Computed values

1. ZrTaNb2N4 (Pmm2): r²SCAN average volume per atom 10.9 Å^3/atom
2. V3Cr2W7 (Immm), +3.6% biaxial strain in the (100) plane: LDA DOS within ~0.4 eV of E_F 0.576 states/eV per atom